According to PBE+D3(BJ), NaOH (sodium hydroxide) in P2₁/m, No. 11 has a min. optical phonon freq. at Γ (imag. as negative) of -261.0 cm⁻¹, a ⟨ε∞⟩ of 2.421 and an orientationally averaged refractive index in the long-wavelength limit of 1.556. Experimentally, NaOH (orthorhombic, Cmcm) has a refractive index of 1.457 (at 589 nm, least principal value).

At the PBEsol level, ZnSiO₃ (zinc metasilicate) in R32, No. 155 shows a min. optical phonon freq. at Γ (imag. as negative) of 87.37 cm⁻¹.